DFT results

Compound & Space group & Case & Theory & Remark & Fermi-contact hyperfine coupling a for silicon-29 [MHz] & ²⁹Si dipolar hyperfine coupling T (A∥ = a$_{iso}$ + 2T) [MHz] \\
\hline
diamond cubic silicon & Fd$\bar{3}$m & defect pair of Ge at a substitutional site and the Si self-interstitial (Ge$_{\mathrm{Si}}$–Si$_{\mathrm{i}}$), charge +1, spin 1/2, about Cs symmetry, nucleus: Si with 4 Si at 2.35 to 2.37 Å, 4.47 Å from the atom with the most spin & r²SCAN on HSE06 geometries & this charge is never the stable one; the isotropic part lacks core polarization & -61.6 & -2.14 \\
4H-silicon carbide & P6$_{3}$mc & Si-on-C antisite (Si$_{\mathrm{C}}$), 4H polytype, charge +1, spin 1/2, on the quasi-cubic site of C, about C1 symmetry, nucleus: Si with 3 C at 1.87 to 1.88 Å and 1 Si at 2.16 Å, 2.16 Å from the atom with the most spin & PBEsol on HSE06 geometries & the isotropic part lacks core polarization & 7.17 & 0.49 \\
alpha-quartz silica & - & F interstitial (F$_{\mathrm{i}}$), charge 0, spin 1/2, about C1 symmetry, nucleus: Si with 4 O at 1.59 to 1.62 Å, 3.63 Å from the atom with the most spin & PBEsol on HSE06 geometries & the isotropic part lacks core polarization & -8.85 & -1.81 \\
β-silicon nitride & - & N-on-Si antisite (N$_{\mathrm{Si}}$), charge 0, spin 1/2, about C1 symmetry, nucleus: Si with 4 N at 1.71 to 1.77 Å, 2.63 Å from the atom with the most spin & HSE06 & the isotropic part lacks core polarization & -30.5 & -2.47 \\